With r2SCAN with HSE06 band edges, we obtain for Ga vacancy in Ga8SbAs7 (space group F-43m) (site 16e at 0.13 0.13 0.13) a unpaired electrons (charge +1) of 0.00, a unpaired electrons (charge -1) of 0.00 and a unpaired electrons (charge -2) of 1.